DFT results

## TiRuS3 [Pm]
r²SCAN+rVV10 results
computed smallest valence-to-conduction band separation at the same k-point: 0.41 eV

## sodium hafnium tungsten oxide Na3HfWO5 [C2/m]
r²SCAN+U results
computed smallest valence-to-conduction band separation at the same k-point: 3.04 eV

## Cs-Ba-Bi compound Cs2Ba3Bi4 [P21/c]
r²SCAN+rVV10 results
computed smallest valence-to-conduction band separation at the same k-point: 0.80 eV

## PbGe2O6 [P21212]
DFT-HSE06 results
computed smallest valence-to-conduction band separation at the same k-point: 1.92 eV